## Ta2N [P-31m], dissolved K, rich limits set by the pure elements or spontaneous vacancies, ignoring other compounds
PBEsol on r²SCAN geometries results
remark: the same calculation in r2SCAN missed its lab check
Ta-rich equilibrium activation enthalpy of diffusion via V_Ta, with its most stable site as the zero of energy: 6.35 eV
Q (V_Ta mechanism, equilibrium, N-rich, from the most stable site): 4.76 eV

## non-crystalline In-Ga oxide of metal composition In:Ga = 1:5, Ga atom (bonded to 6 O at 1.89 to 2.17 Å), defect-free, melt-quenched sample 3
LAK on r²SCAN geometries results
remark: such values missed their lab check; a learned potential made the glass
NQCC C_Q for Ga-71: -17.6 MHz

## intermediate in the aqueous cleavage of the Si-C bond of Si(OSiH3)2(OH)-CH3 (a cluster model of a low-k organosilicate) by water (helped by ethylenediamine), 3 further explicit waters, etchant at 1 mol/L, associative path; at this point: adduct
ωB97M-V/SMD//B3LYP-D4 results
Si-C WBO (bond to leaving group): 0.76
IAO charge on the central Si atom: 1.75 e
IAO atomic charge on the departing C atom: -0.92 e

## N2 adsorbed on Rh(111) precovered with 3.0 PF3 per nm², 1.01 nm² cell
RPBE//rev-vdW-DF2 results
remark: the same calculation in rev-vdW-DF2 missed its lab check on clean surfaces
adsorbate binding energy (negative = attractive): -0.20 eV
adsorption energy relative to that on the clean surface (positive = destabilized): 0.01 eV